First-principles data

calcium pyrovanadate (Ca2V2O7) in C2/m was studied in PBEsol (remark: doubtful), where its hole mass (harmonic mean over directions) equals 3.854 m_e.

Within LDA, ordered Cs0.5Rb1.5Se in P-4m2 is found to have a hole mass (harmonic mean over directions) of 2.027 m_e.

Within PBEsol, LiIrSSe in R3m is found to have a hole mass (harmonic mean over directions) of 0.973 m_e.

Within vdW-DF3-opt1, Ga2AlBN4 in P3m1 is found to have a hole mass (harmonic mean over directions) of 0.611 m_e.

YSc2AlN4 in R3m was studied in r2SCAN, where its hole mass (harmonic mean over directions) equals 0.422 m_e.

Within r2SCAN, ordered LiSn0.5Ge0.5S2 in I-42m is found to have a hole mass (harmonic mean over directions) of 0.734 m_e.

Within r2SCAN, In6P3As2Sb in Pmm2 (remark: doubtful: the gap is so narrow that the bands may be inverted) is found to have a hole mass (harmonic mean over directions) of 0.071 m_e.

Within r2SCAN, MgInBr2Cl in P4/mmm is found to have a hole mass (harmonic mean over directions) of 0.574 m_e.

Within r2SCAN+D3(BJ), magnesium scandium selenide (MgSc2Se4) in R-3m is found to have a hole mass (harmonic mean over directions) of 1.171 m_e.

Ga4BAs5 in I-4 was studied in AM05, where its hole mass (harmonic mean over directions) equals 0.137 m_e.

Within r2SCAN+rVV10, lithium aluminum selenide (LiAlSe2) in P-4m2 is found to have a hole mass (harmonic mean over directions) of 0.851 m_e.

Within TASK, Al5AsSb4 in R3m is found to have a hole mass (harmonic mean over directions) of 0.253 m_e.

HfSn2GeO8 in Imm2 was studied in BEEF-vdW, where its hole mass (harmonic mean over directions) equals 1.696 m_e.

Within LDA, ordered In0.5Ga0.5S0.5Se0.5 in Cm is found to have a hole mass (harmonic mean over directions) of 0.341 m_e.

ordered Ga0.25Al0.75As0.5Sb0.5 in P-4m2 was studied in LDA, where its hole mass (harmonic mean over directions) equals 0.139 m_e.

Within r2SCAN, CsLaTe2 in R3m is found to have a hole mass (harmonic mean over directions) of 0.650 m_e.

Within r2SCAN, RbY2TlS4 in P-6m2 is found to have a hole mass (harmonic mean over directions) of 1.020 m_e.

K2NaAs in F-43m was studied in mBEEF, where its hole mass (harmonic mean over directions) equals 0.543 m_e.

ordered In0.2Al0.8N in Imm2 was studied in LDA, where its hole mass (harmonic mean over directions) equals 1.066 m_e.

Sc5Ga3N8 in R-3m was studied in r2SCAN, where its hole mass (harmonic mean over directions) equals 0.674 m_e.

Within PBEsol, ordered BaAl0.5Ga1.5O4 in P1 is found to have a hole mass (harmonic mean over directions) of 1.630 m_e, a shear modulus (Hill average) of 33.87 GPa, a Young's modulus (Hill average) of 89.14 GPa, a highest zone-centre vibration of the computed cell of 840.3 cm⁻¹, an energy of mixing from BaAl2O4 and BaGa2O4 in the Ama2 structure of 2.856 meV/atom and a Poisson's ratio (Hill average) of 0.316.

Within PBEsol, RbCa2TaO5 in Immm (remark: doubtful) is found to have a hole mass (harmonic mean over directions) of 1.990 m_e.

Within PBEsol, LiCdPSe4 in I-4 is found to have a hole mass (harmonic mean over directions) of 0.735 m_e, a shear modulus (Hill average) of 8.05 GPa, a Young's modulus (Hill average) of 21.56 GPa, an elastic constant C11 of 32.19 GPa and an elastic constant C12 of 13.83 GPa.

Within PBEsol, KLiSe in Pnma is found to have a hole mass (harmonic mean over directions) of 0.741 m_e, a shear modulus (Hill average) of 15.75 GPa, a Young's modulus (Hill average) of 38.78 GPa, a highest zone-centre vibration of the computed cell of 335.6 cm⁻¹, a Poisson's ratio (Hill average) of 0.231 and a longitudinal speed of sound in a polycrystal of 3.882 km/s.